Formula & Case & Theory & Remark & Lasting energy change (of the relaxed slab and whatever left it, at rest, over the untouched slab and the free projectile) [eV] \\
\hline
bare Si(100), with buckled dimers (p(2×2)) & one impact of a neutral 25 eV Kr atom, incident along the normal, aimed at a point 0.1 Å from the highest Si atom, on a line that passes 0.10 Å from Si at the top and 1.82 Å from Si 1.4 Å below the top, slab at 0 K & PBEsol on r²SCAN geometries & not checked against measurements; not converged with the k-mesh; one trajectory, not a mean & 3.01 \\